Calculated properties

With r2SCAN meta-GGA, we obtain for a randomly mixed alloy of Cu2ZnSn0.625Ge0.375S4 in Pmn21 an energy of formation of -0.56 eV/atom.
With r2SCAN+rVV10, we obtain for MgNaSb in P4/nmm an energy of formation of -0.64 eV/atom.
With r2SCAN+rVV10, we obtain for AgSeS2O8 in C2/m an energy of formation of -0.95 eV/atom.
With r2SCAN+U, we obtain for a randomly mixed alloy of Mg(Ti0.25Cr0.75)2O4 in C2/m an energy of formation of -2.74 eV/atom.
With r2SCAN meta-GGA, we obtain for UAsTe in I4/mmm an energy of formation of -1.01 eV/atom.
With r2SCAN meta-GGA, we obtain for a randomly mixed alloy of Cu2ZnSn0.5Ge0.5S4 in Pmn21 an energy of formation of -0.56 eV/atom.
With r2SCAN meta-GGA, we obtain for a randomly mixed alloy of In0.875Rh0.125N in P63mc an energy of formation of 0.09 eV/atom.
Calculations on InNiLa3S7 in P63 with r2SCAN meta-GGA yield an energy of formation of -1.82 eV/atom.